VP₂O₆F₂ (P3̄) by r2SCAN+D3(BJ) → density 3.004 g/cm3, average nearest-neighbor distance 1.551 angstrom, lattice constant a 4.979 angstrom, unit cell dimension c 6.357 angstrom, average of the 6 shortest interatomic distances from the V site 1.906 angstrom
CoFe3N4 (Pc) by GGA-PBEsol → density 6.424 g/cm3, average nearest-neighbor distance 1.801 angstrom, lattice constant a 5.099 angstrom, unit cell dimension b 5.936 angstrom, unit cell dimension c 5.105 angstrom, cell angle beta (conventional cell) 109.0 degrees
Pb3HgSe4 (P4/mmm) by r2SCAN meta-GGA → density 8.389 g/cm3, average nearest-neighbor distance 2.950 angstrom, lattice constant a 4.319 angstrom, unit cell dimension c 12.08 angstrom, average of the 6 shortest interatomic distances from the Se site 3.042 angstrom
ZnNi₂ (Immm) by r2SCAN meta-GGA → density 9.062 g/cm3, average nearest-neighbor distance 2.494 angstrom, lattice constant a 2.536 angstrom, unit cell dimension b 3.495 angstrom, unit cell dimension c 7.557 angstrom, average of the 12 shortest interatomic distances from the Zn site 2.511 angstrom
Ni2Ge3 (C2/c) by r2SCAN meta-GGA → density 7.298 g/cm3, average nearest-neighbor distance 2.316 angstrom, lattice constant a 10.42 angstrom, unit cell dimension b 5.677 angstrom, unit cell dimension c 6.171 angstrom, cell angle beta (conventional cell) 123.3 degrees
PbRaCl₆ (R3̄) by HSE06 hybrid DFT → density 4.614 g/cm3, average nearest-neighbor distance 2.638 angstrom, lattice constant a 9.672 angstrom, unit cell dimension c 8.609 angstrom, average of the 6 shortest interatomic distances from the Pb site 2.529 angstrom
americium dioxide (I4₁/amd) by GGA-PBEsol → density 9.186 g/cm3, average nearest-neighbor distance 2.189 angstrom, lattice constant a 4.250 angstrom, unit cell dimension c 11.01 angstrom, shortest interatomic distance involving Am 2.189 angstrom [measured: AmO2 (cubic, Fm-3m): density = 11.68 g/cm³ (298 K)]
BaCaRuBO6 (F-43m) by HSE06 hybrid DFT (remark: not the ground state) → density 6.125 g/cm3, average nearest-neighbor distance 1.968 angstrom, lattice constant a 7.476 angstrom, average of the 6 shortest interatomic distances from the B site 1.775 angstrom
Cs2LiCoF6 (P-3m1) by GGA-PBEsol → density 4.474 g/cm3, average nearest-neighbor distance 2.169 angstrom, lattice constant a 6.175 angstrom, unit cell dimension c 5.010 angstrom, average of the 6 shortest interatomic distances from the Co site 1.923 angstrom
Sn₃Co₈Ti₄Si (R3̄m) by GGA-PBEsol → density 8.339 g/cm3, average nearest-neighbor distance 2.485 angstrom, lattice constant a 4.186 angstrom, unit cell dimension c 41.22 angstrom, average of the 14 shortest interatomic distances from the Ti site 2.738 angstrom
TiZrSrBaO₆ (P4mm) by r2SCAN meta-GGA → density 5.650 g/cm3, average nearest-neighbor distance 2.157 angstrom, lattice constant a 4.081 angstrom, unit cell dimension c 8.120 angstrom, average of the 8 shortest interatomic distances from the Sr site 2.821 angstrom
SrHOBr (P6₃mc) by HSE06 hybrid DFT → density 3.756 g/cm3, average nearest-neighbor distance 1.848 angstrom, lattice constant a 4.202 angstrom, unit cell dimension c 10.67 angstrom, average of the 13 shortest interatomic distances from the Br site 3.330 angstrom
HfCoC2 (P4/nmm) by r2SCAN meta-GGA → density 11.01 g/cm3, average nearest-neighbor distance 1.771 angstrom, lattice constant a 3.325 angstrom, unit cell dimension c 7.133 angstrom, average of the 5 shortest interatomic distances from the Hf site 2.323 angstrom
AgBGeS₄ (I4̄) by HSE06 hybrid DFT → density 3.788 g/cm3, average nearest-neighbor distance 2.058 angstrom, lattice constant a 5.635 angstrom, unit cell dimension c 8.824 angstrom, mean radius of the first coordination shell around the sulfur site 1.926 angstrom
La₂AsBi (P4/mmm) by r2SCAN meta-GGA → density 6.981 g/cm3, average nearest-neighbor distance 3.220 angstrom
InSb₃S₂Se₂Te₂ (Cm) by r2SCAN+D3(BJ) → density 5.676 g/cm3, average nearest-neighbor distance 2.722 angstrom, lattice constant a 19.64 angstrom, unit cell dimension b 4.032 angstrom, unit cell dimension c 7.102 angstrom, cell angle beta (conventional cell) 95.10 degrees
AlPtO₄ (Cmmm) by r2SCAN meta-GGA → density 7.970 g/cm3, average nearest-neighbor distance 1.910 angstrom
PbZnSeTe (P2/m) by r2SCAN meta-GGA → density 7.528 g/cm3, average nearest-neighbor distance 2.851 angstrom, lattice constant a 7.191 angstrom, unit cell dimension b 4.206 angstrom, unit cell dimension c 7.357 angstrom, cell angle beta (conventional cell) 108.2 degrees
Al₄Ru₂PtCo (P4mm) by GGA-PBEsol → density 9.018 g/cm3, average nearest-neighbor distance 2.528 angstrom, lattice constant a 2.979 angstrom, unit cell dimension c 11.70 angstrom, average of the 8 shortest interatomic distances from the Ru site 2.555 angstrom
Lu2O3 (R-3c) by GGA-PBEsol → density 9.788 g/cm3, average nearest-neighbor distance 2.178 angstrom, lattice constant a 5.624 angstrom, unit cell dimension c 14.79 angstrom, average of the 6 shortest interatomic distances from the Lu site 2.236 angstrom [measured: Lu2O3 (cubic, Ia-3): density = 9.41 g/cm³ (298 K)]
Al₄PtIr₃ (P2/m) by r2SCAN meta-GGA → density 13.05 g/cm3, average nearest-neighbor distance 2.579 angstrom, lattice constant a 4.308 angstrom, unit cell dimension b 2.926 angstrom, unit cell dimension c 9.045 angstrom, cell angle beta (conventional cell) 100.9 degrees
GaCu₈ (I4/mmm) by r2SCAN meta-GGA → density 9.073 g/cm3, average nearest-neighbor distance 2.526 angstrom, lattice constant a 7.623 angstrom, unit cell dimension c 3.641 angstrom, average of the 12 shortest interatomic distances from the Ga site 2.564 angstrom
gallium arsenide (P2/m) by GGA-PBEsol → density 6.584 g/cm3, average nearest-neighbor distance 2.820 angstrom, lattice constant a 2.934 angstrom, unit cell dimension b 4.347 angstrom, unit cell dimension c 2.959 angstrom, cell angle beta (conventional cell) 104.8 degrees [measured: GaAs (zincblende, F-43m): density = 5.31 g/cm³ (300 K)]
MnVCaP₂ (I4̄m2) by GGA-PBEsol (remark: doubtful) → density 4.409 g/cm3, lattice constant a 3.780 angstrom, unit cell dimension c 10.96 angstrom